First-principles data

An In atom (bonded to 5 O; to 6 O without the defect; 2.41 Å from the defect) at an O vacancy holding one H (charge +1; as H on metal; the missing O was bonded to 3 In and 1 Ga; nearest metals Ga at 2.0 Å, In at 2.1 Å, In at 2.2 Å, In at 2.4 Å and In at 3.6 Å) in amorphous indium-gallium oxide (3:1 In:Ga) was studied in LAK on r2SCAN geometries (remark: such values missed their lab check, which had only other elements; a learned potential made the glass), where its ¹¹⁵In nuclear quadrupole coupling constant (C_Q) equals -121 MHz.

An In atom (bonded to 6 O at 2.08 to 2.33 Å) in amorphous indium-zinc oxide (5:1 In:Zn) (defect-free, quenched sample 6) was studied in LAK on r2SCAN geometries (remark: such values missed their lab check, which had only other elements; a learned potential made the glass), where its ¹¹⁵In nuclear quadrupole coupling constant (C_Q) equals -183 MHz.

An In atom (bonded to 6 O; 3.16 Å from the defect) at interstitial H (charge +1; as a hydroxyl; nearest metals Ga at 2.5 Å, In at 2.7 Å, In at 2.7 Å, Ga at 2.8 Å and In at 3.1 Å) in amorphous indium-gallium oxide (1:1 In:Ga) was studied in HSE06 on r2SCAN geometries (remark: such values missed their lab check, which had only other elements; a learned potential made the glass), where its ¹¹⁵In nuclear quadrupole coupling constant (C_Q) equals -149 MHz.

Within LAK on r2SCAN geometries, an In atom (bonded to 6 O; to 5 O without the defect; 4.00 Å from the defect) at an O vacancy holding two H (charge 0; as two H on metals; the missing O was bonded to 3 In and 1 Ga; nearest metals Ga at 1.8 Å, In at 2.3 Å, In at 2.4 Å, In at 2.5 Å and In at 3.6 Å) in amorphous 10:1:1 indium-gallium-zinc oxide (remark: such values missed their lab check, which had only other elements; a learned potential made the glass; includes a lasting rearrangement of the glass) is found to have a ¹¹⁵In nuclear quadrupole coupling constant (C_Q) of 112 MHz.

Within LAK on r2SCAN geometries, an In atom (bonded to 6 O at 2.07 to 2.23 Å) in amorphous indium-gallium oxide (2:1 In:Ga) (defect-free, quenched sample 8) (remark: such values missed their lab check, which had only other elements; a learned potential made the glass) is found to have a ¹¹⁵In nuclear quadrupole coupling constant (C_Q) of 168 MHz.

Within LAK on r2SCAN geometries, an In atom (bonded to 5 O; to 6 O without the defect; 2.30 Å from the defect) at interstitial H (charge -1; as a hydroxyl; nearest metals Ga at 2.3 Å, In at 2.3 Å, In at 2.6 Å, In at 2.9 Å and Ga at 2.9 Å) in amorphous 3:2:1 indium-gallium-zinc oxide (remark: such values missed their lab check, which had only other elements; a learned potential made the glass; it may ionize in a larger cell; metals trap two of the electrons, and in HSE06 such forms are almost never as stable as charge +1) is found to have a ¹¹⁵In nuclear quadrupole coupling constant (C_Q) of -212 MHz.

Within LAK on r2SCAN geometries, an In atom (bonded to 6 O; 3.87 Å from the defect) at an O vacancy with one H 3.8 Å away (charge -1; as H on metal; the missing O was bonded to 3 In; the metals nearest to the vacant site are In at 1.8 Å, In at 1.9 Å, In at 2.2 Å, In at 3.5 Å and In at 3.5 Å) in amorphous In2O3 (remark: such values missed their lab check, which had only other elements; a learned potential made the glass; it may ionize in a larger cell; metals trap two of the electrons, and in HSE06 such forms are almost never as stable as charge +1) is found to have a ¹¹⁵In nuclear quadrupole coupling constant (C_Q) of 316 MHz.

An In atom (bonded to 5 O; to 6 O without the defect; 2.37 Å from the defect) at an O vacancy (charge +2; the missing O was bonded to 4 In; nearest metals In at 2.4 Å, In at 2.4 Å, In at 2.7 Å, In at 2.9 Å and Zn at 3.6 Å) in amorphous indium-zinc oxide (2:1 In:Zn) was studied in LAK on r2SCAN geometries (remark: such values missed their lab check, which had only other elements; a learned potential made the glass), where its ¹¹⁵In nuclear quadrupole coupling constant (C_Q) equals -209 MHz.

Within r2SCAN with semicore states, an In atom (bonded to 5 O at 2.05 to 2.22 Å) in amorphous indium-gallium oxide (1:2 In:Ga) (defect-free, quenched sample 4) (remark: such values missed their lab check, which had only other elements; a learned potential made the glass) is found to have a ¹¹⁵In nuclear quadrupole coupling constant (C_Q) of -201 MHz.

Within r2SCAN, an In atom (bonded to 5 O; to 6 O without the defect; 2.33 Å from the defect) at an O vacancy holding one H (charge -1; as H on metal; the missing O was bonded to 1 In, 1 Ga and 1 Zn; nearest metals Zn at 1.7 Å, Ga at 1.7 Å, In at 2.3 Å, In at 2.8 Å and Zn at 3.2 Å) in amorphous 2:1:3 indium-gallium-zinc oxide (remark: such values missed their lab check, which had only other elements; a learned potential made the glass; it may ionize in a larger cell; metals trap two of the electrons, and in HSE06 such forms are almost never as stable as charge +1) is found to have a ¹¹⁵In nuclear quadrupole coupling constant (C_Q) of 204 MHz and an EFG asymmetry parameter η of 0.75.

Within LAK on r2SCAN geometries, an In atom (bonded to 6 O and 1 H; to 6 O without the defect; 2.08 Å from the defect) at interstitial H (charge -1; as H on metal; nearest metals In at 1.9 Å, In at 2.1 Å, Zn at 2.7 Å, Zn at 2.9 Å and In at 3.1 Å) in amorphous 5:1:6 indium-gallium-zinc oxide (remark: such values missed their lab check, which had only other elements; a learned potential made the glass; usually not the lowest form at this charge) is found to have a ¹¹⁵In nuclear quadrupole coupling constant (C_Q) of 263 MHz.

An In atom (with a share of the trapped electrons; neighbours O at 2.11, 2.18 and 2.20 Å; nearest metal In at 2.77 Å; 2.84 Å from the defect) at interstitial H (charge -1; as a hydroxyl; nearest metals Ga at 2.5 Å, Ga at 2.5 Å, In at 2.6 Å, In at 2.7 Å and In at 2.8 Å) in amorphous 4:1:1 indium-gallium-zinc oxide was studied in LAK on r2SCAN geometries (remark: such values missed their lab check, which had only other elements; a learned potential made the glass; the structure isn't a minimum in HSE06; metals trap two of the electrons, and in HSE06 such forms are almost never as stable as charge +1), where its ¹¹⁵In nuclear quadrupole coupling constant (C_Q) equals 297 MHz and its EFG asymmetry parameter η equals 0.47.